La3MgO [Pm-3m], temperature: 1200 by PET-MAD → difference between the highest and lowest coefficients of linear thermal expansion along the lattice axes over 300–1200 K, from molecular dynamics with a universal machine-learning interatomic potential 0.0 ppm/K